Computed values

r²SCAN run on MnP-type NiSi (space group Pnma, #62), Ga interstitial (Ga_i) (remark: with one Ni atom pushed out of its site, with the framework broken) finished: single-atom gallium binding energy in the host = -2.47 eV
r²SCAN run on C4NSc8 (space group R-3m, #166), Ga interstitial (Ga_i) finished: single-atom gallium binding energy in the host = -1.03 eV, volume occupied by a single inserted Ga atom = 18.2 Å3, total magnetic moment of the cell with one extra Ga atom relative to the pristine cell = -2.74 μ_B
r²SCAN run on O3Ru (space group P6322, #182), Ga interstitial (Ga_i) finished: single-atom gallium binding energy in the host = 5.85 eV, volume occupied by a single inserted Ga atom = 9.0 Å3, total magnetic moment of the cell with one extra Ga atom relative to the pristine cell = 0.03 μ_B
r²SCAN run on YZr2N3 (space group I4/mmm), interstitial Ga (remark: with one N atom pushed out of its site, with the framework broken) finished: single-atom gallium binding energy in the host = -6.59 eV